Crystal; System; Theory; Remark; Bader charge of F (with the core hole, counting its charge) [e]; Adsorbate's gain of Bader electrons with the core hole (which overstates the charge transfer)
bare, unpassivated (-111) surface of the monoclinic polymorph of HfO2; F atom (bonded to Xe) of intact adsorbed XeF2, surface concentration Γ = 0.76 nm⁻²; r²SCAN on r²SCAN+rVV10 geometries; "at best metastable, as a reacted form is lower; less sure, as electrons probably drifted into a level that the hole pulls down"; 0.04; 0.55